| compound | system | theory | mean length of the stretching bonds [Å] | Cartesian force constant between the bond's two atoms (along the bond) [eV/Å²] | hydrogen-bond length from H to Cl [Å] |
|---|---|---|---|---|---|
| alpha-cristobalite SiO₂ (101) surface carrying 4.9 × 10¹⁴ single silanols/cm² | band of the O-H stretch of weakly hydrogen-bonded OH bonded to Si (one mode per cell) at the reacting site before the step O-HfCl3* + H2 → O-HfHCl2* + HCl (earlier: HfCl4 binds at O-H and loses Cl as HCl), 1.6 nm² supercell | r2SCAN+rVV10 | 0.963 | 48.8 | 2.59 |